DFT-PBEsol gives Nb migration along the Ti-terminated Rh(111)/TiN(111) coincidence interface (16:13 coincidence cell, rotation angle 13.9°, TiN strained by -0.4% and -0.4%) (remark: the same calculation in r2SCAN missed its lab check; an idealized interface; metastable, as the host can rebuild around the defect) an energy of the Nb–vacancy pair on the Rh lattice sites above the Nb ground-state configuration there of 1.47 eV.